First-principles data

single gas-phase pair of neutral Se and Sb atoms, most stable electronic state found, E = 0 for the dissociated atoms by scalar-relativistic ωB97M-V (remark: not checked against measurements) → interaction energy at a separation of 2.2 Å -2.768 eV
single gas-phase pair of neutral P and Cd atoms, most stable electronic state found, E = 0 for the dissociated atoms by scalar-relativistic ωB97M-V (remark: not checked against measurements) → interaction energy at a separation of 0.6 Å 773.5 eV, interaction energy at a separation of 0.7 Å 475.7 eV, interaction energy at a separation of 0.8 Å 290.4 eV, interaction energy at a separation of 0.9 Å 176.7 eV, interaction energy at a separation of 1 Å 110.0 eV, interaction energy at a separation of 1.1 Å 70.26 eV
an isolated pair of neutral F and Na atoms, lowest electronic state found, relative to the separate atoms by scalar-relativistic MP2 (remark: not checked against measurements) → interaction energy at a separation of 0.4 Å 504.9 eV, interaction energy at a separation of 0.45 Å 360.0 eV, interaction energy at a separation of 0.5 Å 261.5 eV, interaction energy at a separation of 0.6 Å 146.0 eV, interaction energy at a separation of 0.7 Å 88.49 eV, interaction energy at a separation of 0.8 Å 58.63 eV
single gas-phase pair of neutral Cr and Mn atoms, most stable electronic state found, E = 0 for the dissociated atoms by scalar-relativistic LDA (remark: not checked against measurements) → interaction energy at a separation of 1.8 Å -1.773 eV, interaction energy at a separation of 2 Å -1.733 eV, interaction energy at a separation of 2.2 Å -1.664 eV
single gas-phase pair of neutral Ar and K atoms, most stable electronic state found, E = 0 for the dissociated atoms by scalar-relativistic PBE0 (remark: not checked against measurements) → interaction energy at a separation of 0.45 Å 1071.0 eV, interaction energy at a separation of 0.5 Å 812.2 eV, interaction energy at a separation of 0.6 Å 500.7 eV, interaction energy at a separation of 0.7 Å 330.8 eV, interaction energy at a separation of 0.8 Å 218.1 eV, interaction energy at a separation of 0.9 Å 142.6 eV
single gas-phase pair of neutral Li and Sb atoms, most stable electronic state found, E = 0 for the dissociated atoms by scalar-relativistic Hartree-Fock (remark: not checked against measurements) → interaction energy at a separation of 0.8 Å 86.34 eV, interaction energy at a separation of 0.9 Å 55.53 eV, interaction energy at a separation of 1 Å 36.90 eV, interaction energy at a separation of 1.1 Å 25.39 eV, interaction energy at a separation of 1.2 Å 18.07 eV, interaction energy at a separation of 1.3 Å 13.25 eV
single gas-phase pair of neutral O and Ba atoms, most stable electronic state found, E = 0 for the dissociated atoms by scalar-relativistic PBE0 (remark: not checked against measurements) → interaction energy at a separation of 0.5 Å 868.0 eV, interaction energy at a separation of 0.6 Å 496.2 eV, interaction energy at a separation of 0.7 Å 302.9 eV, interaction energy at a separation of 0.8 Å 188.2 eV, interaction energy at a separation of 0.9 Å 113.2 eV, interaction energy at a separation of 1 Å 65.55 eV
an isolated pair of neutral Te and W atoms, lowest electronic state found, relative to the separate atoms by scalar-relativistic Hartree-Fock (remark: not checked against measurements) → interaction energy at a separation of 0.4 Å 8366.4 eV, interaction energy at a separation of 0.45 Å 5783.4 eV, interaction energy at a separation of 0.5 Å 4131.0 eV, interaction energy at a separation of 0.6 Å 2265.3 eV, interaction energy at a separation of 0.7 Å 1300.7 eV, interaction energy at a separation of 0.8 Å 771.3 eV
an isolated pair of neutral P and Os atoms, lowest electronic state found, relative to the separate atoms by scalar-relativistic MP2 (remark: not checked against measurements) → interaction energy at a separation of 0.25 Å 10557.0 eV, interaction energy at a separation of 0.6 Å 879.6 eV, interaction energy at a separation of 0.7 Å 518.9 eV, interaction energy at a separation of 0.8 Å 317.2 eV
single gas-phase pair of neutral P and Hg atoms, most stable electronic state found, E = 0 for the dissociated atoms by scalar-relativistic r2SCAN (remark: not checked against measurements) → interaction energy at a separation of 1.2 Å 56.27 eV, interaction energy at a separation of 1.3 Å 36.60 eV, interaction energy at a separation of 1.4 Å 23.81 eV, interaction energy at a separation of 1.5 Å 15.38 eV, interaction energy at a separation of 1.6 Å 9.788 eV, interaction energy at a separation of 1.8 Å 3.723 eV
an isolated pair of neutral Zn and Ta atoms, lowest electronic state found, relative to the separate atoms by scalar-relativistic ωB97M-V (remark: not checked against measurements; lacks spin-orbit coupling, which matters here) → interaction energy at a separation of 1.6 Å 12.75 eV, interaction energy at a separation of 1.8 Å 6.011 eV, interaction energy at a separation of 2 Å 2.565 eV, interaction energy at a separation of 2.2 Å 0.939 eV, interaction energy at a separation of 2.4 Å 0.216 eV, interaction energy at a separation of 2.6 Å -0.078 eV
single gas-phase pair of neutral Co and Se atoms, most stable electronic state found, E = 0 for the dissociated atoms by scalar-relativistic LDA (remark: not checked against measurements) → interaction energy at a separation of 1.2 Å 33.06 eV, interaction energy at a separation of 1.3 Å 18.45 eV, interaction energy at a separation of 1.4 Å 9.315 eV, interaction energy at a separation of 1.5 Å 3.591 eV, interaction energy at a separation of 1.6 Å -0.160 eV, interaction energy at a separation of 1.8 Å -3.838 eV
single gas-phase pair of neutral H and Ta atoms, most stable electronic state found, E = 0 for the dissociated atoms by scalar-relativistic ωB97M-V (remark: not checked against measurements) → interaction energy at a separation of 0.07 Å 7999.5 eV, interaction energy at a separation of 0.1 Å 4560.9 eV, interaction energy at a separation of 0.125 Å 3128.6 eV, interaction energy at a separation of 0.15 Å 2247.8 eV, interaction energy at a separation of 0.2 Å 1254.5 eV, interaction energy at a separation of 0.25 Å 758.9 eV
single gas-phase pair of neutral Si and W atoms, most stable electronic state found, E = 0 for the dissociated atoms by scalar-relativistic Hartree-Fock (remark: not checked against measurements; lacks spin-orbit coupling, which matters here) → interaction energy at a separation of 1.5 Å 14.36 eV, interaction energy at a separation of 1.6 Å 9.245 eV, interaction energy at a separation of 1.8 Å 3.443 eV, interaction energy at a separation of 2 Å 0.824 eV, interaction energy at a separation of 2.2 Å -0.274 eV
single gas-phase pair of neutral Fe and Bi atoms, most stable electronic state found, E = 0 for the dissociated atoms by scalar-relativistic CCSD(T) (remark: not checked against measurements; lacks spin-orbit coupling, which matters here) → interaction energy at a separation of 1 Å 198.5 eV, interaction energy at a separation of 1.1 Å 129.6 eV, interaction energy at a separation of 1.2 Å 84.45 eV, interaction energy at a separation of 1.3 Å 55.34 eV, interaction energy at a separation of 1.4 Å 36.47 eV, interaction energy at a separation of 1.6 Å 15.16 eV
neutral Mg atom interacting with a second neutral Mg atom in vacuum, most stable electronic state found, E = 0 for the dissociated atoms by scalar-relativistic CCSD(T) (remark: not checked against measurements) → interaction energy at a separation of 0.1 Å 10774.6 eV, interaction energy at a separation of 0.125 Å 7570.1 eV, interaction energy at a separation of 0.15 Å 5599.9 eV, interaction energy at a separation of 0.2 Å 3349.5 eV, interaction energy at a separation of 0.25 Å 2127.7 eV, interaction energy at a separation of 0.3 Å 1409.8 eV